Within PBE+D3(BJ), Cd2Al4Se7S (R3m, no. 160) (remark: doubtful: it includes the strain energy of another functional's geometry) is found to have an alloy formation enthalpy from the I41/amd parent compounds CdAl2S4 and CdAl2Se4 of 6.382 meV atom⁻¹.